Computed values

rhombohedral Rb4PtAs2 (R-3m), (11-20) surface plane, 8.7 Å film by hybrid DFT (HSE06) => workfunction 2.36 eV
monoclinic Ga6N3P2As (Pm), Cd-on-Ga substitution (site 4 of 6), 1 in 12 by mBEEF (remark: doubtful: it includes the strain energy of another functional's geometry) => substitutional energy 1.91 eV
triclinic RhCoNi2Ag2 (P1) by DFT (r2SCAN) (remark: doubtful: it relaxed to a cell whose proportions differ from the given one's by over 8%) => volume 13.6 Å³/atom
orthorhombic Ag2Cu7Al3 (Imm2) by DFT (r2SCAN) => calculated band gap 0.00 eV
monoclinic IrCo2Cu2Al5 (C2/m), (0 1 0) surface plane, 8.0 Å film by hybrid DFT (HSE06) (remark: doubtful: it includes the strain energy of another functional's geometry) => surface energy γ 1.82 J/m2
trigonal W5Cr3N8 (P3m1), C-on-N substitution (site 1 of 8), 4.17% C by PBEsol+DMFT => max. long-lived d moment (PM state) 1.970 Bohr magnetons, largest instantaneous d-shell magnetic moment 2.517 Bohr magnetons
tetragonal MgCoNi2C (P4/mmm), neutral vacancy on the C sublattice, 30-atom cell, from the pure elements by MACE-MPA-0 (machine-learned potential) => E_form 0.19 eV
monoclinic Ga7PAs5Sb (Cm), neutral vacancy on the As sublattice (site 2 of 5), 42-atom cell, from the pure elements by hybrid DFT (HSE06) (remark: doubtful: it includes the strain energy of another functional's geometry) => E_form 3.99 eV
hexagonal La3IrPd2Sn3 (P-62m) by hybrid DFT (HSE06) => DOS near E_F (about ±0.4 eV) 0.346 states/eV per atom
Si3Ge2C (Cmc21) by DFT (LDA) => energy of mixing ΔE_mix (reference states: SiC and SiGe, both in space group P63mc) 140.2 meV atom⁻¹
tetragonal Mg7NiO8 (P4/mmm), neutral vacancy on the O sublattice (site 3 of 4), 32-atom cell by r2SCAN+rVV10 => M_tot per cell 4 Bohr magnetons, largest single-site spin moment (m_max) 1.680 Bohr magnetons
orthorhombic Pd5CuSn2 (Pbam), neutral vacancy on the Sn sublattice, 32-atom cell by DFT (r2SCAN) => average nearest-neighbor outward relaxation at the defect site -0.032 Å, maximum host-atom displacement Δr_max 0.098 Å
YRh2Zn2 (P4/mbm) by DFT (r2SCAN) => DOS near E_F (about ±0.2 eV) 0.294 states/eV per atom
tetragonal AuSn5P4 (I4/mmm) by HISS => DOS near E_F (about ±0.2 eV) 0.337 states/eV per atom
KAgReBr3Cl3 (P1) by AM05 => total magnetic moment per atom 0.33 μ_B/atom
CaTa4O11 (P6322), V substituting for Ta (site 2 of 2), 1 in 8 by hybrid DFT (HSE06) => unit-cell edge length a 6.251 Å, c 12.10 Å, average distance from the dopant site to its 6 nearest neighbors 1.917 Å, lattice volume change on a per-atom basis -1.072 %